the reaction MoO2(acac)2(g) + 1/2 N2O(g) → Mo(s) + 7/2 CH3CHO(g) + 3 CO(g) + 1/2 N2(g), acac: acetylacetonate; r2SCAN+rVV10//rev-vdW-DF2 (remark: this method missed its lab check, putting depositions too far uphill); reaction energy from total electronic energies: 6.04 eV; reaction free energy at 200 °C with each gas at 1 bar: 1.17 eV; reaction free energy at 300 °C with each gas at 1 bar: 0.26 eV; reaction free energy at 400 °C with each gas at 1 bar: -0.64 eV
beta-Si3N4 in P63/m, interstitial C, net spin 0 μB at charge +4 and 1 μB at charge +3; DFT-HSE06 (remark: an unsure charge correction; such barriers missed their lab check, and real ones can be far lower); classical hole capture barrier at charge +3 from the configuration coordinate diagram: 0.30 eV; Marcus barrier for hole capture in charge state +3: 0.28 eV
H-terminated Si(001)-(2×1) except at the reaction site, reaction Ge2H6(g) → GeH3* + GeH3* (dissociative adsorption; GeH3 goes to the Si atom and GeH3 to the Ge atom) at the two atoms of one dimer (bare Si and bare Ge), 2.36 nm² supercell; r2SCAN+rVV10; ZPE correction to the activation barrier, relative to the adsorbed state: -0.06 eV; zero-point correction to ETS, with the separated reactants as the zero of energy: -0.04 eV; zero-point energy correction to the adsorption energy before reaction: 0.02 eV
Si2N2O in Cmc21, vacancy of N next to interstitial H, charge -1, spin 1/2, about C1 symmetry, nucleus: Si with 1 O at 1.63 Å and 3 N at 1.72 to 1.73 Å, 3.13 Å from the atom with the most spin; DD-PBE0 on HSE06 geometries (remark: this charge is never the stable one); ∫(ρ↑ − ρ↓) dV over the atom's Voronoi cell: 0.015 electrons
zincblende GaAs, substitutional silicon impurity at the arsenic site complexed with a substitutional nitrogen impurity at the arsenic site, charge -1, atom: Ga with 1 N at 2.10 Å, 1 Si at 2.42 Å and 2 As at 2.54 Å, 2.1 Å from the defect; r2SCAN ΔSCF (remark: such values missed their lab check, which had only other elements; one k-point can split like atoms by about 0.3 eV); ΔEB(Ga 2p) relative to the perfect crystal: -0.29 eV; initial-state Ga 2p binding-energy shift with respect to the pristine crystal: -0.38 eV; ΔEB(Ga 2p) due to final-state effects (vs. the pristine host): 0.09 eV
TiN in Fm-3m, F substituting for N at the cation-centred (111) coherent twin boundary; RPBE on r2SCAN geometries (remark: not checked against measurements; the reference site may not be converged); E_seg at the site nearest the fault plane, negative for binding: 0.002 eV
bare Co(0001), reaction EtOH → OEt* + H* (by O-H scission; EtOH = ethanol), 0.84 nm² cell; r2SCAN+rVV10; dTS(O–H) of the bond cleaved in the reaction: 1.47 Å; lower limit on the imaginary-mode wavenumber at the TS: 1087 cm⁻¹; ΔE_ZPE of the transition state with respect to the isolated reactants: -0.21 eV
third intermediate in the aqueous cleavage of the Si-N bond of Si(SiH3)(NH2)2-NHSiH3 (a cluster model of silicon-rich nitride) by water (helped by H3PO4), 3 further explicit waters, etchant at 1 mol/L, associative path; at this point: adduct; B3LYP-D4/C-PCM; interatomic distance r(Si-N) for the bond to the departing group: 1.997 Å; internuclear separation R(Si–O) of the new bond: 1.639 Å; ∠(new ligand–central atom–leaving group): 85 deg
gaseous Al(OMe)2, name: dimethoxoaluminium; binary-encounter-Bethe (BEB) theory on Hartree-Fock orbitals with an ωB97M-V threshold (remark: not checked against measurements); total electron-impact ionization cross section at the peak: 11.3 Å²; electron energy at the ionization cross section maximum: 78 eV
reaction ZrI4* → ZrI3* + I* on Si-terminated ZrSi2(021) (axes c < a < b); RPBE//rev-vdW-DF2 (remark: this method puts whole depositions too far uphill); ΔrE for separately adsorbed species: -0.63 eV
CO adsorbed on Al/Rh-terminated RhAl(110); detailed balance with unit sticking on optB88-vdW//rev-vdW-DF2 (remark: the same calculation in rev-vdW-DF2 missed its lab check on binding energies); log10(kd/s⁻¹) for desorption at 200 °C: -2.9; log10(kd/s⁻¹) for desorption at 300 °C: 0.3; log10(kd/s⁻¹) for desorption at 400 °C: 2.5
a vacancy of Cl in free-standing monolayer BiOCl; DFT-HSE06; most stable charge state for EF at midgap: 1 e; maximum stable charge state: 1 e; lowest accessible stable charge state q: -1 e
amorphous In-Zn-O with In:Zn = 1:1, O atom (bonded to 4 Zn; 2.98 Å from the defect) at an O vacancy (charge +2; the missing O was bonded to 2 In and 2 Zn; nearest metals Zn at 2.3 Å, In at 2.5 Å, In at 2.7 Å, Zn at 3.1 Å and Zn at 3.2 Å); HSE06 on r2SCAN geometries (remark: such values missed their lab check; a learned potential made the glass); ¹⁷O QCC (C_Q): -1.94 MHz
Ru(0001) (bare) versus SiOCH, represented by methylated amorphous SiO2 with 2.8 Si–CH3 and 1.4 OH per nm², initial uptake of (1-ethyl-1,4-cyclohexadiene)(ethylbenzene)ruthenium after the inhibitor butylphosphonic acid (100 Pa; a full layer wherever it stays), precursor gas at 10 Pa; transition-state theory on r2SCAN+rVV10 (no better than guessing on published processes) (remark: this method missed its lab check on sticking probabilities; first steps on ideal surfaces, not a film's selectivity; one patch of a glass that a learned potential made; the limits are for a further step that takes 1 s or no time; the slab may have a lower form; this approach missed its lab check on selectivity; uptake on Ru(0001) may be too low; uptake on SiOCH may be too low); lower limit of log10 of the uptake-rate ratio Ru(0001)/SiOCH at 150 °C: -59.1; lower limit of log10 of the uptake-rate ratio Ru(0001)/SiOCH at 250 °C: -47.4; upper bound on log10 of the uptake-rate ratio, Ru(0001) to SiOCH, at 150 °C: -56.1; upper bound on log10 of the uptake-rate ratio, Ru(0001) to SiOCH, at 250 °C: -42.4
amorphous In-Ga-Zn oxide (In:Ga:Zn = 1:2:1), O atom (bonded to 1 In and 2 Ga; 2.75 Å from the defect) at an O vacancy holding two H (charge 0; as two H on metals; the missing O was bonded to 1 In, 2 Ga and 1 Zn; nearest metals Ga at 1.8 Å, Ga at 2.1 Å, In at 2.1 Å, Zn at 2.6 Å and Zn at 3.6 Å); DFT-r2SCAN (remark: such values missed their lab check; a learned potential made the glass); ¹⁷O QCC (C_Q): 6.22 MHz; asymmetry parameter of the nuclear quadrupole interaction: 0.22
bare (010) face of beta-phase Ga2O3, ligand transfer O* + SiF4 → O-SiF3* + F*, which hands F to a top Ga atom (originally bonded to 3 O), 1.37 nm² supercell; r2SCAN+rVV10 (remark: not checked against measurements; the surface is metastable, as it has a lower form); pre-reaction adsorption energy, negative for a bound state: -2.13 eV; E(product) − E(separated reactants): -2.20 eV; ΔE_rxn (separated reactants → product, most favourable site found): -2.64 eV
MgAl2O4 spinel in Fd-3m, substitutional indium impurity at the magnesium site, Δμi = 0 for all elements, relative to the elemental phases; rev-vdW-DF2 with HSE06 band edges (remark: not checked against measurements); formation energy with the Fermi level at midgap: 3.72 eV; stable charge state q at midgap EF: 1 e
aqueous cleavage of the Si-O bond of SiF-O at a corner of the cage Si4O6, whose other corners bear H (a cluster model of SiO2) by F⁻, 3 additional explicit H₂O, etchant at 1 mol L⁻¹, associative reaction path; r2SCAN-D4/SMD//B3LYP-D4 (remark: this method missed its lab check); G(reactant complex) − G(separated reactants) at 25 °C: 40.1 kJ/mol; free energy of the adduct intermediate relative to the isolated reactants at 25 °C: -18.7 kJ/mol; Gibbs energy of the Si–O cleavage transition state (TS2) at 25 °C measured from the reactants at infinite separation: -7.8 kJ/mol; Gibbs energy ΔG of the post-reactive complex relative to the reactants at infinite separation (25 °C): -88.0 kJ/mol
YAG (Y3Al5O12) in Ia-3d, As on O's site; r2SCAN with HSE06 band edges (remark: the host's gap may be too narrow; this method missed its lab check); charge-state transition level (+/0) referenced to the VBM: 3.57 eV; charge-state transition level (+/0) under the CBM: 2.68 eV; charge-state transition level (0/−) referenced to the VBM: 4.04 eV; charge-state transition level (0/−) under the CBM: 2.22 eV
amorphous 1:1:4 indium-gallium-zinc oxide, 12 Ga atoms, pristine structure from quench run 2; HSE06 on r2SCAN geometries (remark: such values missed their lab check; a learned potential made the glass); absolute gallium-71 quadrupolar coupling C_Q averaged over all gallium atoms: 15.8 MHz; average magnitude of C_Q(⁷¹Ga) for the 11 Ga atoms bonded to 4 O: 15.6 MHz
unimolecular decomposition of CHFCl(g) to CHCl(g) and F(g); PBE0-D3(BJ)//ωB97X-D3(BJ) (remark: not checked against measurements; a ground state's spin is unsure); BDE(0 K): 5.05 eV
polar Pca2₁ orthorhombic ZrO2, single-domain (101) epitaxial film at +2% in-plane biaxial strain, 1 ∥ long axis, 3 ∥ polarization defined relative to the fluorite phase; DFT-r2SCAN (remark: not checked against measurements); elastic constant C11: 276 GPa; elastic constant C22: 379 GPa; elastic constant C33: 371 GPa; elastic constant C23: 113 GPa; elastic constant C13: 73 GPa; elastic constant C12: 86 GPa
wurtzite GaN with Be on 6.25% of the cation sites and compensating vacancies on 2.08% of the N sites, stress-free, one quasi-random Ga45Be3N47 cell; DFT-r2SCAN (remark: not checked against measurements); a: 3.169 Å; c lattice parameter: 5.172 Å
HfO2 (polar orthorhombic Pca2₁) doped with Mg on 3.12% of the cation sublattice and charge-balanced by vacancies on 1.56% of O sites, (001) film, +3% biaxial strain, one Hf31MgO63 SQS; r2SCAN+rVV10; effective coordination number of magnesium: 5.0; average first-shell bond length of Mg: 2.083 Å; effective coordination number of hafnium: 6.4; average first-shell bond length of Hf: 2.139 Å; effective coordination number of oxygen: 3.3; average first-shell bond length of O: 2.139 Å
gas-phase reaction AlMe2(SiH3) → AlMe(SiH3) + Me; r2SCAN-D4//PBE0-D3(BJ) (remark: not checked against measurements); BDE at 298 K: 311.8 kJ/mol
gaseous Sb(OMe), name: methoxoantimony; ωB97M-V without VV10//ωB97X-D3(BJ) (remark: not checked against measurements); static electronic polarizability (αxx + αyy + αzz)/3: 9.20 Å^3
wurtzite BeO, substitutional hafnium impurity at the beryllium site, q = +2, defect density 1×10²⁰ cm⁻³, without phonon-carrier scattering, orientational average; HSE06 (partly with r2SCAN force constants) + T-matrix and Boltzmann transport (remark: the same calculation in r2SCAN missed its lab check on dopants that give free carriers; rough, as a distortion around the defect is nearly unstable); κ_lat at 300 K with the defects modeled as pure mass disorder: 190 W m-1 K-1
the gas-phase dissociative ionization e⁻ + Ta(NH2)5 → Ta(NH2)4 + NH2⁺ + 2 e⁻; PBE0-D3(BJ)//ωB97X-D3(BJ) (remark: not checked against measurements); thermochemical onset at 0 K: 14.55 eV
scandium-doped wurtzite GaN (29.2% of cation sites), σ = 0, monodomain, single SQS configuration, Ga34Sc14N48; r2SCAN+rVV10 (remark: this method missed its lab check); piezoelectric coefficient d33: 10.0 pm/V; piezoelectric coefficient d31: -4.0 pm/V; piezoelectric coefficient d15: -3.4 pm/V; d33,f with in-plane substrate clamping, along c: 6.14 pm/V
theta-Al2O3 in C2/m, hydrogen interstitial, charge 0, spin 1/2, about Cs symmetry, nucleus: Al with 4 O at 1.76 to 1.82 Å and 1 H at 1.98 Å, 1.98 Å from the atom with the most spin, mean of 2 alike; r2SCAN on HSE06 geometries (remark: this charge is never the stable one; the isotropic part lacks core polarization); isotropic ²⁷Al HFCC: 1.28 MHz; ²⁷Al dipolar hyperfine coupling b (A∥ = a_iso + 2b): 6.55 MHz
Y/H co-substituted tetragonal Hf0.5Zr0.5O2 of space group P42/nmc, with Y on 3.12% of cation sites and H on 1.56% of anion sites, stress-free, Zr16Hf15YO63H SQS supercell, one configuration; DFT-HSE06 (remark: not checked against measurements); shortest lattice parameter of the pseudocubic cell: 5.073 Å; pseudocubic lattice parameter bpc, with apc ≤ bpc ≤ cpc: 5.074 Å; long-axis lattice parameter of the pseudocubic cell: 5.197 Å
silicon (100)-(2×1) with a single chlorine on each dimer atom, etch step (*Ge)2(*GeCl)SiCl → the surface without it + SiCl2(g) (SiCl2 leaving, with its neighbour's Cl; Ge in place of three of the site's Si neighbours), 1.18 nm² supercell; RPBE//r2SCAN+rVV10 (remark: not checked against measurements; for the first to leave a perfect terrace); ΔE to the adsorbed final state, prior to desorption: 3.02 eV